Computed values

With PET-MAD-S 1.6 (machine-learned potential), we obtain for SrAu5Zn [I-4m2] a cell volume per atom of 19.8 Å³/atom.
Calculations on Au2Ca2AsSb [P3m1] with rev-vdW-DF2 yield a DOS within ~0.2 eV of EF of 0.064 states/eV per atom.
With LDA, we obtain for SnRb2H5F [I4mm] (+2.25% uniaxial deformation along [100]) a computed band gap Eg of 1.49 eV.
With SCAN+rVV10, we obtain for Ba2HfSe4 [I4/mmm] a computed minimum direct band gap of 0.973 eV.